DFT results

Calculations on Ru(0001) with adsorbed Co(CO)3(NO) and no other surface species or termination layer (adsorbed without dissociation, 0.99/nm²) with vdW-DF2 (remark: partly dissociated, with a bond stretched by over 18%) yield a shortest bond length between an Co atom of the adsorbate and an Ru atom of the surface of 2.58 Å.